First-principles data

Q: What does r2SCAN give for K2GeI6 (space group I4/m) (remark: doubtful)?
A: The reciprocal of the direction-averaged inverse hole effective mass is 1.706 mₑ.

Task: estimate the PBEsol result for GaLaH4F2 (space group I4/mmm, tetragonal) (remark: doubtful).
Answer: reciprocal of the direction-averaged inverse hole effective mass 0.517 mₑ

Task: estimate the PBEsol result for TaGa2SbO8 (space group Cmmm, orthorhombic).
Answer: reciprocal of the direction-averaged inverse hole effective mass 1.580 mₑ, Hill-averaged shear modulus GH 99.94 GPa, Young's modulus (Voigt–Reuss–Hill average) 257.9 GPa, Hill-averaged Poisson ratio 0.290 and longitudinal wave velocity of the polycrystalline aggregate 6.840 km/s

Q: What does r2SCAN give for AlSc4AgSe8 (space group P-42m, tetragonal)?
A: The reciprocal of the direction-averaged inverse hole effective mass is 1.184 mₑ, the Hill-averaged shear modulus GH is 8.31 GPa, the Young's modulus (Voigt–Reuss–Hill average) is 22.26 GPa, the stiffness matrix element C11 is 33.60 GPa and the stiffness matrix element C12 is 20.57 GPa.

Q: What does mBEEF give for Ag2SrS2 (space group I41/amd, tetragonal)?
A: The reciprocal of the direction-averaged inverse hole effective mass is 0.589 mₑ.

Q: What does r2SCAN give for MgCd5S6 (space group C222)?
A: The reciprocal of the direction-averaged inverse hole effective mass is 0.425 mₑ.

Task: estimate the PBEsol result for Ba3GeS4 (space group P4/mmm, tetragonal).
Answer: reciprocal of the direction-averaged inverse hole effective mass 0.360 mₑ and optical transition energy (median) 3.835 eV

Q: What does r2SCAN give for ZrHf2Ca2O8 (space group C2/m, monoclinic) (remark: doubtful)?
A: The reciprocal of the direction-averaged inverse hole effective mass is 2.200 mₑ.

Q: What does r2SCAN+D4 give for InSH (space group Pm, monoclinic) (+2% uniaxial strain parallel to [001])?
A: The reciprocal of the direction-averaged inverse hole effective mass is 2.533 mₑ.

Q: What does MGGAC give for ZrHfMg2N4 (space group P2/m, monoclinic)?
A: The reciprocal of the direction-averaged inverse hole effective mass is 0.500 mₑ.

Q: What does r2SCAN+D3(BJ) give for C12H12As2S2 (space group P-1) (at 3 GPa)?
A: The reciprocal of the direction-averaged inverse hole effective mass is 0.962 mₑ.

Task: estimate the HLE17 result for Cd2SeS (space group Pmc21).
Answer: reciprocal of the direction-averaged inverse hole effective mass 0.502 mₑ and optical transition energy (median) 5.865 eV

Task: estimate the LDA result for BiHgSrNa (space group F-43m, cubic) (remark: doubtful).
Answer: reciprocal of the direction-averaged inverse hole effective mass 0.284 mₑ

Q: What does SCAN+rVV10 give for beta-cristobalite SiO2 (space group I-42d) (-2.4% biaxial strain in the (100) plane)?
A: The reciprocal of the direction-averaged inverse hole effective mass is 5.151 mₑ, the elastic strain energy is 6.074 meV per atom and the average in-plane stress (tensile positive) is -2.488 GPa.

Task: estimate the GLLB-SC result for ZnCaBaP2 (space group Cmc21, orthorhombic).
Answer: reciprocal of the direction-averaged inverse hole effective mass 0.393 mₑ

Q: What does WC give for LuAlLa2O6 (space group Pm, monoclinic) ([001] axis strained by +2%, remaining dimensions unchanged) (remark: doubtful)?
A: The reciprocal of the direction-averaged inverse hole effective mass is 2.961 mₑ.

Task: estimate the r2SCAN result for orthorhombic zinc germanium nitride (space group Pna21, orthorhombic) (-1% uniaxial strain parallel to [001]).
Answer: reciprocal of the direction-averaged inverse hole effective mass 0.496 mₑ, elastic strain energy 1.293 meV per atom and uniaxial normal stress (compression negative) -3.562 GPa

Task: estimate the r2SCAN result for BeMgLi2N2 (space group R3m, rhombohedral).
Answer: reciprocal of the direction-averaged inverse hole effective mass 0.770 mₑ

Q: What does optB88-vdW give for HfIn2MgO6 (space group R-3, rhombohedral)?
A: The reciprocal of the direction-averaged inverse hole effective mass is 1.669 mₑ.

Q: What does PBEsol give for InBa2O3F (space group P4/nmm, tetragonal)?
A: The reciprocal of the direction-averaged inverse hole effective mass is 0.854 mₑ.

Task: estimate the r2SCAN+D3(BJ) result for Zr2N2BrI (space group Pmm2) (remark: doubtful).
Answer: reciprocal of the direction-averaged inverse hole effective mass 0.465 mₑ

Task: estimate the SOGGA result for Al8As7Sb (space group I-42m, tetragonal).
Answer: reciprocal of the direction-averaged inverse hole effective mass 0.238 mₑ

Q: What does r2SCAN+D3(BJ) give for MgSbSe3 (space group R-3, rhombohedral)?
A: The reciprocal of the direction-averaged inverse hole effective mass is 0.939 mₑ.

Task: estimate the LAK result for C26H10F2N4S2 (space group P-1, triclinic) (at p = 4 GPa).
Answer: reciprocal of the direction-averaged inverse hole effective mass 1.222 mₑ